Calculated properties

Formula; Symmetry; Theory; Volume [Å³ per atom]
Ga2SbBi; P-4m2; PBEsol; 30.1
ZnGa2Te4; P-42m; PET-OMAD-S (machine-learned potential); 29.5